* monoclinic MoO3·2H2O (Cm, #8): r2SCAN meta-GGA net spin moment 0.00 μB/atom
* AgCdAl8 (P3m1): GGA-PBEsol net spin moment 0.00 μB/atom
* RbAuP (P41212): r2SCAN+rVV10 net spin moment 0.00 μB/atom
* KTlGe (P42/mmc): r2SCAN+rVV10 net spin moment 0.00 μB/atom
* ZrB12 (Fm-3m): r2SCAN meta-GGA net spin moment 0.00 μB/atom
* trigonal N2 Ni2 Zr1 (P-3m1, #164): r2SCAN meta-GGA net spin moment 0.00 μB/atom
* trigonal Ag1 H1 Pd2 (P-3m1, #164): GGA-PBEsol net spin moment 0.00 μB/atom
* cubic Ag3 Ga1 I4 (Pm-3m, #221): r2SCAN+rVV10 net spin moment 0.00 μB/atom
* TiAl3-type TaPt3: r2SCAN meta-GGA net spin moment 0.00 μB/atom
* monoclinic C4 O5 Zr1 (Pm, #6): r2SCAN+rVV10 net spin moment 0.00 μB/atom
* monoclinic CaI2·2H2O (C2/m, #12): rev-vdW-DF2 net spin moment 0.00 μB/atom
* monoclinic O4 Sn1 Ti1 (Pm, #6): r2SCAN meta-GGA net spin moment 0.00 μB/atom